Calculated properties

| formula | theory | remark | upper-terrace diffusion barrier (hopping) [eV] | Ehrlich–Schwoebel barrier for hopping (step-descent saddle energy minus terrace saddle energy) [eV] |
|---|---|---|---|---|
| single Ni adatom at an A step (with a square microfacet) of Os(0001) | r2SCAN+rVV10 | this method missed its lab check on barriers; the program warned about an electronic state | 0.416 | 0.095 |